Crystal & System & Method & Remark & Result \\
\hline
a-SiCN:H (39 at.% H, Si$_{36}$N$_{22}$C$_{28}$H$_{54}$) & reaction Si-N + H2 → Si-H + H-N of one molecule with one Si-N bond, a single 1.78 Å bond taken as typical, Si under attack has 3 Si–N and 1 Si–C bonds, leaving N bridges 3 Si with angles of 120° and 125° to the attacked bond & r²SCAN on r²SCAN+rVV10 geometries & the same calculation in r2SCAN+rVV10 missed its lab check on reaction energies; the glass is a bond-switching model & reaction energy (from the free gas and the empty glass, negative if favourable) 1.09 eV \\
the reaction PF2O* → PF2* + O* on Ir(111) & - & RPBE//rev-vdW-DF2 & not checked against measurements & reaction energy (each species adsorbed separately) 0.54 eV \\